SrSiF (space group R3̄m); DFT (r2SCAN); VB1–VB2 splitting: 1.12 eV
Ti₃P₂S₈ (space group P3̄m1); r²SCAN+rVV10; Ti atomic magnetic moment μ(Ti): 0.55 μB